peracetic acid oxidation of the Ge–Ge bond of the Ge model cluster Ge(GeH3)F2–GeH3 in water, 3 additional H2O treated explicitly, etchant at 1 mol dm⁻³, oxidation in one elementary step as an alternative to the lowest route found | LC-ωPBE-D3(BJ)/SMD//B3LYP-D4 (remark: this method missed its lab check; ωB97M-V's barriers for Ge and SiGe are far above those from measured etch rates) | ΔG‡(25 °C, largest rise from reactants or any earlier minimum): 132.6 kJ mol⁻¹
pristine C54 TiSi2(001), C atom (bonded to H, O and 2 C) of intact adsorbed AlMe2(OiPr), adsorbed at an areal density of 0.64/nm² | RPBE ΔSCF on r2SCAN+rVV10 geometries (remark: not checked against measurements; the thin slab distorts; the surface is metastable, as it has a lower form; a bond of the surface opens) | core-level C 1s binding-energy shift (relative to C bonded to H, O and 2 C in gaseous AlMe2(OiPr), after adding the adsorbate-free surface's work function): -1.27 eV
amorphous InGaZnO4, Ga atom (neighbours O at 1.92, 1.95, 1.98, 2.07, 2.09 and 2.22 Å; nearest metal Zn at 2.97 Å), quenched, defect-free, sample ID 6 | r2SCAN ΔSCF (remark: not checked against measurements; a learned potential made the glass) | ΔE_B(Ga 2p) with respect to the pristine-film Ga average: 0.11 eV
CoSi2 (cobalt silicide), type-B ledge (close-packed, with a triangular microfacet as its riser) on the (111)-oriented surface, CaF2 structure, single-trilayer step on unreconstructed (553) vicinal, complete Si/Co/Si terraces of width 14.1 Å, minimum-energy PBEsol edge termination at the center of the chemical potential window, 6-coordinate Co as its least coordinated site, stoichiometry preserved | r2SCAN+rVV10 on rescaled PBEsol geometries (remark: this method missed its lab check) | formation energy per step-edge period: 675 meV | formation energy per unit length of step edge: 179.9 meV/Å
Si(100)-(2×1), with one Cl on each dimer atom, etch step Cl2(g) → Cl (held as an anion, near the surface but with no covalent bond to it) + Cl (on the site's own Si and its neighbour Si), with the surface's Si-Si parted (the first reaction of Cl2 near the Si-Si back bond of (*Si)2(*SiCl)SiCl), 1.18 nm² cell | transition-state theory on HSE06-D3(BJ)//r2SCAN+rVV10 with a ωB97M-V cluster correction (remark: r2SCAN+rVV10 missed its lab check on barriers; another bond may react more easily) | log10 of the reaction rate per free site (s⁻¹) from the gas at 1 Torr and 25 °C: -11.8 | log10 of the reaction rate per free site (s⁻¹) from the gas at 1 Torr and 250 °C: -5.7 | log10 of the reaction rate per free site (s⁻¹) from the gas at 1 Torr and 600 °C: -2.3 | log10(k/s⁻¹) from the adsorbed state at 25 °C: -4.9 | log10(k/s⁻¹) from the adsorbed state at 250 °C: 2.1
rhombohedral Al5Mo intermetallic [R-3c], Mo excess of 0.2 at.% | RPBE + transition-state theory with r2SCAN vibrations (remark: the same calculation in r2SCAN missed its lab check on diffusion in compounds; a lower path may exist) | local Arrhenius slope −k_B ∂ln D/∂(1/T) at 300 °C for net-transport, non-tracer D of whole formula units along c: 2.42 eV | log10 of the mass-transport (not tracer) diffusion coefficient of whole formula units in cm²/s at 100 °C along the c axis: -35.5 | log10 of the mass-transport (not tracer) diffusion coefficient of whole formula units in cm²/s at 300 °C along the c axis: -24.1 | log10 of the mass-transport (not tracer) diffusion coefficient of whole formula units in cm²/s at 400 °C along the c axis: -20.9
tetragonal Pt2Si (platinum silicide) [I4/mmm], Cl dopant on a Si site (ClSi) | PBEsol + defect scattering theory (remark: not checked against measurements) | direction-averaged residual resistivity per atomic percent in the dilute limit: 24.2 μΩ cm per at.%
a-Si3N4 surface bearing 4.3 NH2 groups and 4.3 NH groups per nm², reaction N-H* + HfCl4 → N-HfCl3* + HCl at a full inhibitor layer of methanesulfonic acid (bound by MeSO3H + NH2* → CH3SO3* + NH3; 3.4 per nm²), less one molecule per cell,, 1.16 nm² supercell, gas pressure 10 Pa | transition-state theory on rev-vdW-DF2//r2SCAN+rVV10 (remark: not checked against measurements; an unconfirmed saddle; its edge-sharing tetrahedra may be unusually reactive; one patch of a glass that a learned potential made; the slab has a lower form; with estimated vibrations) | log₁₀ of the net reaction rate per surface site (s⁻¹) at 150 °C, side reactions ignored: -3.2 | log₁₀ of the net reaction rate per surface site (s⁻¹) at 250 °C, side reactions ignored: -2.8 | log₁₀ of the net reaction rate per surface site (s⁻¹) at 350 °C, side reactions ignored: -2.5
substitutional tantalum impurity on a host site 4.0 Å below the stepped (321) face of molybdenum | BEEF-vdW on rescaled rev-vdW-DF2 geometries (remark: the same calculation in rev-vdW-DF2 missed its lab check on pure metals) | formation energy of substitutional Ta on the Mo site (referenced to the elemental solids): -0.50 eV
a free-standing (001) film of 6 cation layers cut from monoclinic (P21/c) Hf0.5Zr0.5O2, Hf and Zr in alternate planes, with 1 × (O replaced by 2 Cl) on each face per 27 Å² cell | r2SCAN+rVV10 (remark: not checked against measurements) | average bond length d_avg in cation layer 1 counted from the side where the vacuum level is higher: 2.150 Å | average bond length d_avg in cation layer 2 counted from the side where the vacuum level is higher: 2.150 Å | average bond length d_avg in cation layer 3 counted from the side where the vacuum level is higher: 2.135 Å | average bond length d_avg in cation layer 4 counted from the side where the vacuum level is higher: 2.134 Å | average bond length d_avg in cation layer 5 counted from the side where the vacuum level is higher: 2.153 Å | average bond length d_avg in cation layer 6 counted from the side where the vacuum level is higher: 2.159 Å
gas-phase reaction Al(CH3)3 + SiH(NH2)3 → AlH(CH3)2 + Si(CH3)(NH2)3, second reactant: a molecular model of a hydride on nitride; surface modeled: silicon nitride | ωB97X-D3(BJ) | distance between the newly bonded Al and H atoms in the first product: 1.59 Å | Mayer's bond order for the new aluminum-hydrogen bond in the first-listed product: 0.94 | Hirshfeld charge of Al in the first product: 0.55 e | d(Si–C) of the new bond in the second product: 1.87 Å | BO_Mayer(Si–C) of the new bond in product 2: 1.12 | charge on the silicon centre in the second product by Hirshfeld partitioning: 0.45 e
an N dangling bond (backed by two Ga and one Al) near the interface of Si3N4 on the polar faces of Al0.25Ga0.75N, 1.0 Å into the Al0.25Ga0.75N from interface 2, the N face, (000-1), of Al0.25Ga0.75N against Si3N4, total charge 0, reaction: N-H + H′2 → N-H′ + HH′ | RPBE (remark: one path at one site in one model; an end point may not be fully relaxed; the path dips below its end; not checked against measurements) | energy of the reaction end point, taking the isolated charge-neutral passivated site plus H2(g) as zero: 1.22 eV